Calculated properties

r2SCAN+U gives KFe3(SO4)2(OH)6 (space group R-3m) a single-crystal elastic constant C11 of 143 GPa, a single-crystal elastic constant C12 of 40.5 GPa, a single-crystal elastic constant C13 of 24.6 GPa, a single-crystal elastic constant C33 of 62.3 GPa, a single-crystal elastic constant C44 of 34.4 GPa and a single-crystal elastic constant C14 of 0.3 GPa.

r2SCAN meta-GGA predicts that MgZn2BeO4 (space group I-42m) has a band-gap shift per unit pressure of 21.2 meV/GPa, a computed derivative of the band gap with respect to ln V of -3.35 eV, a computed direct-gap volume deformation potential aV of -3.35 eV and a bulk modulus (K) of 158 GPa.

r2SCAN meta-GGA predicts that Ca4In3Ge (space group P4/mmm) has an electron occupation of the 4p subshell per germanium atom of 3.6 and a DOS-weighted average of E − EF over occupied Ge 4p states of -1.90 eV.

r2SCAN meta-GGA gives SiO2 (space group C222) a bulk modulus (K) of 18.8 GPa. Measurements on SiO2 (amorphous, fused silica) find a bulk modulus of 36.6 GPa.